Calculated properties

Task: estimate the HSE result for a (10-11)-oriented surface of ZnNi4 (space group R-3m, no. 166) (4.3 Å film) (remark: doubtful: the cells may differ in a second way, such as a distortion that only some of them made, so their differences needn't come from the stated change).
Answer: work function 4.12 eV

Q: What does GGA-PBEsol give for the (110) surface of AgIn4 (space group I4/m) (4.9 Å film)?
A: The work function is 4.29 eV.